Calculated properties

monoclinic O2Zr in P21/c, No. 14, molybdenum-on-zirconium substitution, charge 0, spin 1, about C1 symmetry, nucleus: Zr with 7 O at 2.06 to 2.26 Å, 3.45 Å from the atom with the most spin by DD-PBE0 on HSE06 geometries (remark: not checked against measurements) => quadrupole coupling eQVzz/h of ⁹¹Zr -22.0 MHz
HfZrO4 in Pc, Mg on Hf's site next to N on O's site, polar orthorhombic phase, Hf and Zr in alternate (001) planes, charge +2, spin 1/2, on the O site with 2 Hf and 1 Zr at a mean 2.11 Å, about C1 symmetry, nucleus: Zr with 7 O at 2.09 to 2.29 Å, 3.02 Å from the atom with the most spin by PBEsol on HSE06 geometries => quadrupole coupling eQVzz/h of ⁹¹Zr -32.5 MHz, net spin on the atom (in its Voronoi cell) 0.014 electrons